Si2H6 adsorbed on Si-terminated ZrSi2(021) (axes c < a < b)
functional: rev-vdW-DF2
remark: a pose with a barely broken bond is lower; some starts fell apart, so it may be short-lived
shortest Si–Zr bond length between adsorbate and surface: 3.34 Å
shortest H–Zr bond length between adsorbate and surface: 2.08 Å
length of the longest Si-H bond within the adsorbed species: 1.53 Å
r(Si–Si) within the adsorbate: 2.35 Å